First-principles data

* ordered Ba0.5Sr0.5Ni3 (space group No. 166), 2 + 2 superlattice: r²SCAN (remark: doubtful: it includes the strain energy of another functional's geometry) ΔH_f 0.00 eV per atom
* AgAu (space group No. 129), 2 + 2 superlattice: PBEsol+D3 volume 16.7 Å³ per atom
* CuMoTi2 (space group No. 123): GGA-PBEsol volume 14.7 Å³ per atom
* CSeY2 (space group No. 160): PET-OMat-S+D3(BJ) (machine-learned potential) G_VRH 62.49 GPa, Young's modulus E in the Hill approximation 154.7 GPa, elastic tensor component C11 182.2 GPa, elastic tensor component C12 55.12 GPa, elastic tensor component C13 47.86 GPa, elastic tensor component C33 222.0 GPa
* MnP4Ru (space group No. 10): r²SCAN density of states N(E) averaged over approximately E_F ± 0.4 eV 0.266 states/eV per atom, spin polarization near the Fermi level -81.54 %, largest atomic spin magnetic moment 1.245 Bohr magnetons
* Ca2GeLaN (space group No. 123): r²SCAN a 4.802 Å, c-axis lattice parameter 5.013 Å, theoretical density 4.391 g/cm^3, average nearest-neighbour interatomic distance 2.621 Å, mean nearest-neighbour (NN) distance of lanthanum for a coordination number of 2 2.507 Å
* Cs2PdSb2 (space group No. 63): GGA-PBEsol volume 37.9 Å³ per atom
* As2Zn (space group No. 98): OFR2 ΔH_f -0.11 eV per atom; vs measured: As2Zn (P21/c): formation enthalpy = -10 kcal/mol (298 K)
* Cd2Cs2PSb (space group No. 99): revTPSS density of states N(E) averaged over approximately E_F ± 0.4 eV 0.093 states/eV per atom
* MgZnC3 (space group P2/m), 1 + 1 superlattice: HSE ΔH_f 0.37 eV per atom
* Co4GaGe2Li (space group No. 123), 1 + 1 superlattice: optPBE-vdW density of states N(E) averaged over approximately E_F ± 0.4 eV 0.648 states/eV per atom
* V6RhGa (space group Pm-3): AM05 density of states N(E) averaged over approximately E_F ± 0.4 eV 1.146 states/eV per atom
* CrGa2Ru2 (space group No. 139): r²SCAN ΔH_f -0.17 eV per atom
* ClO2SbSr (space group No. 11): HSE computed band gap E_g 4.51 eV
* Ti4WRu3 (space group P4/mmm): OFR2 volume 14.6 Å³ per atom
* S2Se2SrY2 (space group No. 10), 3 + 3 superlattice: GGA-PBEsol m_e* 0.42 mₑ
* Ba2SrMgSe2S2 (space group Pm), 1 + 1 superlattice: HSE harmonic mean of the directional hole effective masses 0.531 mₑ
* hcp Ta (space group P63/mmc): r²SCAN density of states N(E) averaged over approximately E_F ± 0.4 eV 1.266 states/eV per atom
* CeIrSi (space group I41md): GGA-PBEsol density of states N(E) averaged over approximately E_F ± 0.4 eV 2.271 states/eV per atom
* Ag2HgPd4Zn (space group No. 47), 3 + 3 superlattice: GGA-PBEsol volume 15.5 Å³ per atom
* MgN3SbZn (space group No. 8), 1 + 1 superlattice: r²SCAN computed band gap E_g 1.22 eV
* Ba2Bi2Sr (space group No. 164): GGA-PBEsol a 5.823 Å, c-axis lattice parameter 7.331 Å, theoretical density 6.019 g/cm^3, average nearest-neighbour interatomic distance 3.488 Å, mean nearest-neighbour (NN) distance of barium for a coordination number of 11 3.913 Å
* cubic perovskite AlLaO3: RPA@r2SCAN ΔH_f -3.63 eV per atom; vs measured: AlLaO3 (perovskite, R-3c): formation enthalpy = -1801.6 kJ/mol (298 K)
* CrMnTi (space group No. 107): HSE ΔH_f 0.79 eV per atom
* L12 FePt3 (space group No. 221): HSE (remark: not the ground state) computed band gap E_g 0.00 eV
* IrGeP (space group Pmn21): mBEEF volume 15.4 Å³ per atom
* BCrMo (space group No. 127), 1 + 1 superlattice: r2SCAN+rVV10 ΔH_f -0.27 eV per atom
* CsPRbSbZn2 (space group No. 156), 1 + 1 superlattice: SCAN+rVV10 computed band gap E_g 0.00 eV
* Ir6MnMo (space group No. 164), 2 + 2 superlattice: PET-OMat-S (machine-learned potential) volume 14.3 Å³ per atom
* BSe, 2D form, two layers, turned 180°, Se over a hollow: HSE06+D3 IP 6.03 eV
* ordered Hg0.5Zn0.5S (space group No. 8): GGA-PBEsol volume 22.1 Å³ per atom
* CrW4 (space group No. 166): vdW-DF-cx (remark: doubtful: it includes the strain energy of another functional's geometry) ΔH_f 0.06 eV per atom